First-principles data

intermetallic LiNbRhTl (space group F-43m)
functional: HSE06
calculated band gap: 1.30 eV